At the PET-OMat-S (machine-learned potential) level, a neutral W-site vacancy in Cl6 Tl2 W1 (Fm-3m, no. 225) (pure-element reservoirs, 36-atom supercell) shows a formation energy of 1.22 eV.
At the HSE03 level, Rb2NaAgTi2O6 (C2) (remark: doubtful: it includes the strain energy of another functional's geometry) shows an excess enthalpy over a mechanical mixture of C2/c RbNaTiO3 and C2/c RbAgTiO3 of 0.175 meV per atom.